Computed values

Au2Ga2Bi (P-3m1) was studied in r2SCAN, where its net moment equals 0.00 μB/atom.
W3Ir (Pm-3n) was studied in r2SCAN, where its net moment equals 0.00 μB/atom.
Na2Cr2TiO6 (Cm) was studied in r2SCAN+U, where its net moment equals 0.00 μB/atom.
Within PBE, RbAg2VS4 (P-42m) is found to have a net moment of 0.00 μB/atom.
Within PBE, NiTa2O6 (Immm) is found to have a net moment of 0.00 μB/atom.
Within r2SCAN, PaAl8 (I4/mmm) is found to have a net moment of 0.00 μB/atom.
Within HSE06, Cs2BaF4 (Pbam) is found to have a net moment of 0.00 μB/atom.
Within r2SCAN, Sr2LuVO6 (Cmc21) is found to have a net moment of 0.00 μB/atom.
Within r2SCAN+rVV10, SrSb2O4 (C2) is found to have a net moment of 0.00 μB/atom.
Within r2SCAN, VCrNi4 (Pmmm) is found to have a net moment of 0.00 μB/atom.
CoScAlO4 (R3m) was studied in r2SCAN+U, where its net moment equals 0.00 μB/atom.
Within r2SCAN, Cs2TlPCl6 (Fm-3m) is found to have a net moment of 0.00 μB/atom.
Within r2SCAN, K3CuC4 (Ibam) is found to have a net moment of 0.00 μB/atom.
Within r2SCAN+rVV10, Li2IBr (R-3m) is found to have a net moment of 0.00 μB/atom.
RbMnBe3As3 (P4mm) was studied in r2SCAN+rVV10, where its net moment equals 0.00 μB/atom.
Within r2SCAN+D4, HfMoO4(TeO3) (P1) is found to have a net moment of 0.00 μB/atom.
Ba3RhO5 (Immm) was studied in r2SCAN (remark: the magnetic order is undecided), where its net moment equals 0.11 μB/atom.
Sr2SiS4 (Ama2) was studied in PBE, where its net moment equals 0.00 μB/atom.
Lu(OH)2Cl (P2_1/m) was studied in r2SCAN+rVV10, where its net moment equals 0.00 μB/atom.
Within r2SCAN, LiB (P6/mmm) is found to have a net moment of 0.00 μB/atom.
HgO (P6_3/mcm) was studied in r2SCAN+rVV10, where its net moment equals 0.00 μB/atom.
Within r2SCAN, YScO3 (R32) is found to have a net moment of 0.00 μB/atom.
Within r2SCAN, BeSiN2 (P41212) is found to have a net moment of 0.00 μB/atom.
Within r2SCAN+rVV10, Bi2UO6 (P-3m1) is found to have a net moment of 0.00 μB/atom.
Within r2SCAN, In6RuO12 (R-3) (remark: the magnetic order is undecided) is found to have a net moment of 0.11 μB/atom.
Within r2SCAN, BaIr2As2 (I4/mmm) is found to have a net moment of 0.00 μB/atom.
Within PBE, VCr2Si6 (I4/mmm) is found to have a net moment of 0.00 μB/atom.
FeSi-type PdAl was studied in r2SCAN, where its net moment equals 0.00 μB/atom.
Within r2SCAN, L21 ScAu2Al is found to have a net moment of 0.00 μB/atom.
PbZr5Te3Se (P3m1) was studied in r2SCAN, where its net moment equals 0.00 μB/atom.
BePdF6 (R-3) was studied in r2SCAN, where its net moment equals 0.00 μB/atom.
CaPt(CN)2 (Cmcm) was studied in r2SCAN, where its net moment equals 0.00 μB/atom.